{"formula": "KLiHgS₂", "sg": "I-4m2, tetragonal", "xc": "DFT (PBEsol)", "remark": "doubtful", "average ε∞": 5.773, "orientationally averaged refractive index in the long-wavelength limit": 2.403}
{"formula": "K₄Na₂Li₂TeSe₃", "sg": "Fmm2, orthorhombic", "xc": "DFT (PBEsol)", "average ε∞": 4.135, "orientationally averaged refractive index in the long-wavelength limit": 2.034}
{"formula": "BeZn₄Se₄Te", "sg": "Cm, monoclinic", "xc": "DFT (PBEsol)", "remark": "doubtful", "average ε∞": 7.547, "orientationally averaged refractive index in the long-wavelength limit": 2.747}
{"formula": "Mg₂CdTe₃", "sg": "Cc, monoclinic", "xc": "DFT (PBEsol)", "average ε∞": 6.430, "orientationally averaged refractive index in the long-wavelength limit": 2.536}
{"formula": "MgBeSn₂P₂As₂", "sg": "P1, triclinic", "xc": "DFT (PBEsol)", "remark": "doubtful", "average ε∞": 12.07, "orientationally averaged refractive index in the long-wavelength limit": 3.474}
{"formula": "SrPtH₄", "sg": "Immm, orthorhombic", "xc": "N12", "average ε∞": 5.175, "orientationally averaged refractive index in the long-wavelength limit": 2.275}
{"formula": "ScGaAu₂O₆", "sg": "P2/m, monoclinic", "xc": "DFT (PBEsol)", "remark": "doubtful", "average ε∞": 6.929, "orientationally averaged refractive index in the long-wavelength limit": 2.632}
{"formula": "SrCa₅P₃At₃", "sg": "Cm, monoclinic", "xc": "r2SCAN+D3(BJ)", "average ε∞": 5.677, "orientationally averaged refractive index in the long-wavelength limit": 2.383}